DFT results

Formula, Space group, System, Method, Remark, Result
Ni6In2SnSb, P-6m2, "neutral Ni vacancy (next to 3 In, 5 Ni and 3 Sn), 30-atom cell", PBEsol, -, D(E) averaged from about 0.4 eV below to about 0.4 eV above EF 0.639 states/eV per atom
PtPd5Cu6, "Cmmm, orthorhombic", -, HSEsol, -, D(E) averaged from about 0.4 eV below to about 0.4 eV above EF 0.543 states/eV per atom
SmBi2O4Br, P4/mmm, "neutral Br-on-Bi antisite, 32-atom cell", PBEsol, -, D(E) averaged from about 0.4 eV below to about 0.4 eV above EF 0.693 states/eV per atom; electron spin polarization in an energy window around EF 100 %; total spin moment per cell 20 μ_B; highest spin moment of any atom 4.966 μ_B
Mg2PtSn, P4/mmm, "Al substituting for Pt, 1 in 8", PBEsol, -, D(E) averaged from about 0.4 eV below to about 0.4 eV above EF 0.359 states/eV per atom
LiVO2, "I4_1/amd, tetragonal", "neutral point defect Va_O, 32-atom cell", r²SCAN, -, D(E) averaged from about 0.4 eV below to about 0.4 eV above EF 0.354 states/eV per atom; total spin moment per cell 0.030 μ_B; highest spin moment of any atom 1.592 μ_B
Pt2Ni2Cu5Al, "C2, monoclinic", -, r²SCAN, -, D(E) averaged from about 0.4 eV below to about 0.4 eV above EF 0.512 states/eV per atom
NbMoN2, Pmma, "neutral N interstitial, 32-atom cell", r²SCAN, -, D(E) averaged from about 0.4 eV below to about 0.4 eV above EF 0.374 states/eV per atom
Sc6BiO12, "R-3, rhombohedral", "neutral point defect Va_Sc, 38-atom cell", r²SCAN, "doubtful: the cells may differ in a second way, such as a distortion that only some of them made, so their differences needn't come from the stated change", D(E) averaged from about 0.4 eV below to about 0.4 eV above EF 0.321 states/eV per atom
Ti6GaSn2, "P31m, trigonal", "neutral point defect C_i, 27-atom cell", SCAN+rVV10, -, D(E) averaged from about 0.4 eV below to about 0.4 eV above EF 0.838 states/eV per atom
Y5Ag, "P4/mmm, tetragonal", -, r²SCAN+SOC, -, D(E) averaged from about 0.4 eV below to about 0.4 eV above EF 1.455 states/eV per atom
B11 TiAu, "P4/nmm, tetragonal", "point defect Re_Au, 1 in 16", r²SCAN, "doubtful: the average over energy may be far from the value at the Fermi level itself, and can even change the other way", D(E) averaged from about 0.4 eV below to about 0.4 eV above EF 0.614 states/eV per atom
PtPd2Cu9, "P4/mmm, tetragonal", "neutral point defect Va_Cu (site 3 of 4), 48-atom cell", r²SCAN, -, D(E) averaged from about 0.4 eV below to about 0.4 eV above EF 0.392 states/eV per atom